Simulation summary

Fe6CoGe (No. 166); r2SCAN; shear modulus 70 GPa; Young modulus 185 GPa
La3NiAlS7 (P63); r2SCAN; shear modulus 28 GPa; Young modulus 73 GPa